crystal	space group	system	functional	result
PtCuAl2	#123	-	DFT-PBEsol	C13 159.6 GPa; C33 184.5 GPa; C44 93.21 GPa; Drude plasma energy ħω_p averaged over directions 7.418 eV; basal-plane Drude plasma energy ħω_p 7.169 eV; c-axis Drude plasma frequency 7.892 eV
LaCu2	#191	-	DFT (LDA)	C13 64.26 GPa; C33 85.11 GPa; C44 25.44 GPa; Poisson's ratio (Voigt–Reuss–Hill average) 0.387; aggregate compressional wave velocity VP 3.792 km/s; transverse sound velocity vt of the polycrystalline aggregate 1.629 km/s
WC-type MoP	-	P = 2 GPa	DFT-PBEsol	C13 174.3 GPa; C33 531.4 GPa; C44 189.1 GPa; Poisson's ratio (Voigt–Reuss–Hill average) 0.249; aggregate compressional wave velocity VP 7.701 km/s; transverse sound velocity vt of the polycrystalline aggregate 4.455 km/s
Lu2InN3	#164	-	DFT-PBEsol	C13 94.34 GPa; C33 343.8 GPa; C44 91.66 GPa; Poisson's ratio (Voigt–Reuss–Hill average) 0.249; aggregate compressional wave velocity VP 5.521 km/s; transverse sound velocity vt of the polycrystalline aggregate 3.192 km/s
InAl2AsSb2	I-4m2	-	DFT-PBEsol	C13 41.95 GPa; C33 76.41 GPa; C44 34.47 GPa; Poisson's ratio (Voigt–Reuss–Hill average) 0.285; Vickers hardness (empirical model) 4.142 GPa; aggregate compressional wave velocity VP 4.400 km/s
TaW2	#139	-	DFT-PBEsol	C13 192.6 GPa; C33 455.6 GPa; C44 122.5 GPa; Poisson's ratio (Voigt–Reuss–Hill average) 0.304; aggregate compressional wave velocity VP 4.943 km/s; transverse sound velocity vt of the polycrystalline aggregate 2.625 km/s
TiTaRhAl	P4mm	-	DFT-PBEsol	C13 119.6 GPa; C33 218.8 GPa; C44 113.5 GPa; Drude plasma energy ħω_p averaged over directions 3.563 eV; basal-plane Drude plasma energy ħω_p 3.809 eV; c-axis Drude plasma frequency 3.011 eV
ordered WGe0.5Si0.5	#187	-	DFT-r2SCAN	C13 190.9 GPa; C33 420.8 GPa; C44 203.7 GPa; Drude plasma energy ħω_p averaged over directions 3.722 eV; basal-plane Drude plasma energy ħω_p 3.202 eV; c-axis Drude plasma frequency 4.589 eV